According to DFT (r2SCAN), cubic NbCo5 [F-43m, cubic] has a 450 nm reflectance of 55 %, a 550 nm reflectance of 56 %, a 633 nm reflectance of 58 % and a 650 nm reflectance of 59 %.
At the DFT (r2SCAN) level, orthorhombic Zr2AgN [Cmcm, orthorhombic] shows a 450 nm reflectance of 46 %, a 550 nm reflectance of 53 %, a 633 nm reflectance of 56 % and a 650 nm reflectance of 57 %.
According to DFT (r2SCAN), hexagonal LaAu2Ga3 [P6/mmm, hexagonal] has a 450 nm reflectance of 59 %, a 550 nm reflectance of 62 %, a 633 nm reflectance of 65 % and a 650 nm reflectance of 66 %.
According to DFT (r2SCAN), tetragonal SmRuAsO [P4/nmm, tetragonal] has a 450 nm reflectance of 38 %, a 550 nm reflectance of 46 %, a 633 nm reflectance of 44 % and a 650 nm reflectance of 44 %.
At the DFT (r2SCAN) level, orthorhombic ZrTaGa2 [Pnma, orthorhombic] shows a 450 nm reflectance of 46 %, a 550 nm reflectance of 49 %, a 633 nm reflectance of 53 % and a 650 nm reflectance of 53 %.
According to r2SCAN+rVV10, orthorhombic Sr3Pd2Sb3 [Cmcm, orthorhombic] has a 450 nm reflectance of 39 %, a 550 nm reflectance of 40 %, a 633 nm reflectance of 41 % and a 650 nm reflectance of 42 %.
At the DFT (r2SCAN) level, hexagonal LaIr3Ge2 [P6/mmm, hexagonal] shows a 450 nm reflectance of 42 %, a 550 nm reflectance of 58 %, a 633 nm reflectance of 65 % and a 650 nm reflectance of 67 %.
According to DFT (r2SCAN), Ca2Pt5Ag5 [Pmmm] has a 450 nm reflectance of 56 %, a 550 nm reflectance of 59 %, a 633 nm reflectance of 61 % and a 650 nm reflectance of 61 %.
At the DFT (r2SCAN) level, monoclinic Mg3Rh2Zn4 [C2/m, monoclinic] shows a 450 nm reflectance of 51 %, a 550 nm reflectance of 50 %, a 633 nm reflectance of 54 % and a 650 nm reflectance of 54 %.
According to DFT (r2SCAN), orthorhombic Sc2Mg3Ni2 [Cmmm, orthorhombic] has a 450 nm reflectance of 61 %, a 550 nm reflectance of 64 %, a 633 nm reflectance of 64 % and a 650 nm reflectance of 64 %.
At the DFT (r2SCAN) level, Mn2FeSi [F-43m] shows a 450 nm reflectance of 49 %, a 550 nm reflectance of 53 %, a 633 nm reflectance of 51 % and a 650 nm reflectance of 50 %.
At the DFT (r2SCAN) level, orthorhombic CaCu2Au10 [Fmmm, orthorhombic] shows a 450 nm reflectance of 50 %, a 550 nm reflectance of 59 %, a 633 nm reflectance of 70 % and a 650 nm reflectance of 73 %.
According to DFT (r2SCAN), tetragonal TiFe6Al [P4/mmm, tetragonal] has a 450 nm reflectance of 56 %, a 550 nm reflectance of 56 %, a 633 nm reflectance of 60 % and a 650 nm reflectance of 61 %.
At the DFT (r2SCAN) level, cubic YCu2Al [Fm-3m, cubic] shows a 450 nm reflectance of 43 %, a 550 nm reflectance of 45 %, a 633 nm reflectance of 50 % and a 650 nm reflectance of 51 %.
At the DFT (r2SCAN) level, orthorhombic Sr2Rh2Ga [Immm, orthorhombic] shows a 450 nm reflectance of 44 %, a 550 nm reflectance of 46 %, a 633 nm reflectance of 47 % and a 650 nm reflectance of 46 %.
According to DFT (r2SCAN), cubic Sr2YIrO6 [Fm-3m, cubic] has a 450 nm reflectance of 23 %, a 550 nm reflectance of 16 %, a 633 nm reflectance of 13 % and a 650 nm reflectance of 12 %.
At the DFT (r2SCAN) level, tetragonal HfNbAu [P4/nmm, tetragonal] shows a 450 nm reflectance of 51 %, a 550 nm reflectance of 49 %, a 633 nm reflectance of 48 % and a 650 nm reflectance of 48 %.
According to DFT (r2SCAN), tetragonal LaY4Al5 [P4/mmm, tetragonal] has a 450 nm reflectance of 62 %, a 550 nm reflectance of 62 %, a 633 nm reflectance of 63 % and a 650 nm reflectance of 63 %.
At the DFT (r2SCAN) level, orthorhombic Cu5Al3 [Cmmm, orthorhombic] shows a 450 nm reflectance of 61 %, a 550 nm reflectance of 60 %, a 633 nm reflectance of 55 % and a 650 nm reflectance of 54 %.
According to DFT (r2SCAN), tetragonal Zr5Fe4Zn [P4/mmm, tetragonal] has a 450 nm reflectance of 53 %, a 550 nm reflectance of 52 %, a 633 nm reflectance of 53 % and a 650 nm reflectance of 54 %.
According to DFT (r2SCAN), orthorhombic ErCoSi2 [Cmcm, orthorhombic] has a 450 nm reflectance of 39 %, a 550 nm reflectance of 39 %, a 633 nm reflectance of 45 % and a 650 nm reflectance of 46 %.
According to DFT (r2SCAN), tetragonal V2Cr3 [I4/mmm, tetragonal] has a 450 nm reflectance of 56 %, a 550 nm reflectance of 56 %, a 633 nm reflectance of 53 % and a 650 nm reflectance of 52 %.
According to r2SCAN+rVV10, tetragonal YSnTe [P4/nmm, tetragonal] has a 450 nm reflectance of 36 %, a 550 nm reflectance of 31 %, a 633 nm reflectance of 49 % and a 650 nm reflectance of 50 %.
At the DFT (r2SCAN) level, tetragonal PdCu3Au4 [P4/mmm, tetragonal] shows a 450 nm reflectance of 53 %, a 550 nm reflectance of 63 %, a 633 nm reflectance of 69 % and a 650 nm reflectance of 70 %.
According to DFT (r2SCAN), Y2NiAs [Amm2] has a 450 nm reflectance of 42 %, a 550 nm reflectance of 47 %, a 633 nm reflectance of 45 % and a 650 nm reflectance of 44 %.
At the DFT (r2SCAN) level, La6Ir2PtAu3 [C2/m] shows a 450 nm reflectance of 32 %, a 550 nm reflectance of 60 %, a 633 nm reflectance of 74 % and a 650 nm reflectance of 73 %.
At the DFT (r2SCAN) level, Sc2Ru3Si [P63/mmc] shows a 450 nm reflectance of 59 %, a 550 nm reflectance of 60 %, a 633 nm reflectance of 59 % and a 650 nm reflectance of 59 %.
According to DFT (r2SCAN), orthorhombic Hf3ZrN [Immm, orthorhombic] has a 450 nm reflectance of 48 %, a 550 nm reflectance of 53 %, a 633 nm reflectance of 56 % and a 650 nm reflectance of 57 %.
At the DFT (r2SCAN) level, tetragonal BaMg4Pd2 [P4_2/mnm, tetragonal] shows a 450 nm reflectance of 59 %, a 550 nm reflectance of 63 %, a 633 nm reflectance of 66 % and a 650 nm reflectance of 67 %.
At the DFT (r2SCAN) level, tetragonal Au4Sn2GeBi [I4/mmm, tetragonal] shows a 450 nm reflectance of 84 %, a 550 nm reflectance of 82 %, a 633 nm reflectance of 80 % and a 650 nm reflectance of 80 %.
At the DFT (r2SCAN) level, tetragonal W2Mn2Fe2GaAl [P-4m2, tetragonal] shows a 450 nm reflectance of 50 %, a 550 nm reflectance of 53 %, a 633 nm reflectance of 56 % and a 650 nm reflectance of 56 %.
At the DFT (r2SCAN) level, orthorhombic CaAu2Ge [Cmcm, orthorhombic] shows a 450 nm reflectance of 55 %, a 550 nm reflectance of 49 %, a 633 nm reflectance of 43 % and a 650 nm reflectance of 43 %.